First-principles data

| Crystal | Symmetry | Functional | Remark | In2Al2NSb3–In2Ga2NSb3 mixing energy (Pmm2 endmembers as reference) [meV/atom] |
|---|---|---|---|---|
| In2AlGaNSb3 | Pmm2, No. 25 | rMS-RPBEl | doubtful: the cell and its end members may not have kept one structure | 39.50 |